DFT results

## monoclinic Ba3Bi2NbO9 (C2/m, no. 12)
r²SCAN+rVV10 results
bulk elastic modulus: 115 GPa

## orthorhombic Sr2Pt4In3 (Cmce, no. 64)
isotropic Eliashberg theory in r²SCAN results
isotropic Eliashberg Tc: 0.2 K

## tetragonal MgGa2SnN4 (I-42m, no. 121)
DFT-HSE06 results
volume per atom: 12.5 Å³ per atom

## cubic La3Au3Sb4 (I-43d, no. 220)
perturbation theory (r²SCAN) results
AMSET input high-frequency relative permittivity: 22.5